Simulation summary

HfO2 + 6.25 at.% Lu (cation basis), orthorhombic Pbca, antipolar, with 1.56% of O sites empty to balance the dopant charge (film constrained in plane to the (111) net of the polar phase, biaxially strained by 0%, own lowest-energy orientation, alloy modeled by one Hf30Lu2O63 SQS) was studied in HSE06 on r2SCAN+rVV10 geometries (remark: not checked against measurements), where its highest filled level relative to the polar Pca21 film's (aligned at the anions) equals -0.10 eV and its lowest empty level relative to the polar Pca21 film's (aligned at the anions) equals 0.02 eV. tetragonal ZrO2 in P42/nmc with non-compensating O vacancies at 1.56% of the O sites (lattice-matched to the (001) plane of the polar phase at +2% biaxial strain, in its own lowest-energy orientation, Zr32O63 supercell) was studied in HSE06 on r2SCAN+rVV10 geometries (remark: not checked against measurements; the tetragonal cell is distorted, and is tetragonal only on average), where its highest filled level relative to the polar Pca21 film's (aligned at the anions) equals -0.08 eV and its lowest empty level relative to the polar Pca21 film's (aligned at the anions) equals 0.14 eV. Sr-doped monoclinic Hf0.5Zr0.5O2 (P21/c) with Sr on 3.12% of cation sites and charge-compensating vacancies on 1.56% of O sites (film constrained in plane to the (001) net of the polar phase, biaxially strained by -2%, own lowest-energy orientation, alloy modeled by one Zr16Hf15SrO63 SQS) was studied in HSE06 on r2SCAN+rVV10 geometries (remark: not checked against measurements), where its highest filled level relative to the polar Pca21 film's (aligned at the anions) equals -0.05 eV and its lowest empty level relative to the polar Pca21 film's (aligned at the anions) equals 0.05 eV. Ce-substituted Pbca HfO2 (antipolar orthorhombic), Ce/(all cations) = 12.5% (film constrained in plane to the (001) net of the polar phase, biaxially strained by -2%, own lowest-energy orientation, alloy modeled by one Hf28Ce4O64 SQS) was studied in HSE06 on r2SCAN+rVV10 geometries (remark: not checked against measurements), where its highest filled level relative to the polar Pca21 film's (aligned at the anions) equals -0.16 eV and its lowest empty level relative to the polar Pca21 film's (aligned at the anions) equals -0.17 eV.